1. AlInP<sub>2</sub> (P-4m2), chromium replacing indium (Cr<sub>In</sub>): DD-RSH-CAM nearest-neighbour Cr–P distance, charge state 0 2.42 Å, displacement of Cr from the lattice site in charge state 0 0.03 Å, nearest-neighbour Cr–P distance, charge state -1 2.45 Å, displacement of Cr from the lattice site in charge state -1 0.02 Å